When gold (Fm-3m) (in tension along [111], other stresses relaxed) is calculated with RPBE (remark: not checked against measurements; in r2SCAN an instability sets in before the peak), the ε_eng at peak tensile stress is 15 %.